Crystal & Symmetry & Case & Method & Calculated band-gap energy [eV] \\
\hline
PdSe6I2 & P-1, #2 & - & r²SCAN+D3(BJ)-ATM & 0.8 \\
Rh3GeBi2(100) surface & Cmc2_1, #36 & 5.8 Å film & HSE & 0.0 \\
half-Heusler HfPtPb & - & - & vdW-DF-C09 & 0.7 \\
GaBi2(110) surface & I4/mmm, #139 & 13.2 Å film & HSE & 0.0 \\
Ag3Zn3Al & P6_3/m, #176 & - & r²SCAN & 0.0 \\
Ag2In2SSe3 & C2, #5 & - & HSE & 1.1 \\
Zr2Mo3Ge4 & P21/c & - & vdW-DF2 & 0.0 \\
VMoTaO6 & P-421m & (100) surface, 7.1 Å film & HSE & 1.3 \\
Ca3SnSe4 & P4/mmm & (110) surface, 8.8 Å film & HSE03 & 1.2 \\
LaPd2Sn2(110) surface & C2/m, #12 & 13.0 Å film & HSE & 0.0 \\
Ba2AuSi(11-20) surface & R3m, #160 & 6.7 Å film & r²SCAN & 0.0 \\
RhCo3Ni2Al6 & C2/m & (001) surface, 18.3 Å film & HSEsol & 0.0 \\
Zr4PtZn & C2/m, #12 & - & r²SCAN & 0.0 \\
Mg5Pt6Al & Immm, #71 & - & HSE & 0.0 \\
CaNbB4(11-20) surface & P6/mmm, #191 & 4.6 Å film & HSE12s & 0.0 \\
ZrSnS4 & Pmc2_1, #26 & nanosheet, 1 layer & GW (G0W0@r²SCAN) & 1.9 \\
KHg4Bi3 & P4/mmm, #123 & - & MGGAC & 0.0 \\
Sc2Zr3Zn2 & R3m & (11-20) surface, 7.2 Å film & HSE03 & 0.0 \\
TiNi4Cu3(100) surface & I4/mmm, #139 & 7.3 Å film & GGA-PBEsol & 0.0 \\
Zn2PCl & I-42d & - & HSE & 2.9 \\
TiMoC(11-20) surface & R3m, #160 & 7.5 Å film & HSE & 0.0 \\
CsTlTeSe2(010) surface & C2/m, #12 & 8.1 Å film & HSE & 0.6 \\
KScSe2 & R3m & (11-20) surface, 17.7 Å film & GGA-PBEsol & 1.4 \\
In2TeSe & P-3m1, #164 & nanosheet, 1 layer & GW (G0W0@r²SCAN) & 2.6 \\
KNaMoO2F4(100) surface & P4/nmm, #129 & 9.0 Å film & BLYP & 1.5 \\
ZrTa2Al4 & I4/mmm, #139 & - & vdW-DF-cx & 0.0 \\
TaNb2Mo5(100) surface & I4/mmm, #139 & 6.7 Å film & HSE12s & 0.0 \\
Mg2NbPd3 & P4/mmm & (101) surface, 8.5 Å film & HSE & 0.0 \\
YRu2AsP & Fmm2 & - & HSE & 0.0 \\
In2GaP2As(11-20) surface & P-3m1, #164 & 9.5 Å film & mTASK & 0.0 \\
Ca2Cu3 & - & (10-10) surface slab, about 11 Å thick, with Li for the outermost Ca & HISS & 0.0 \\
ScAu3(100) surface & Pmmn, #59 & 7.2 Å film & HSE03 & 0.0 \\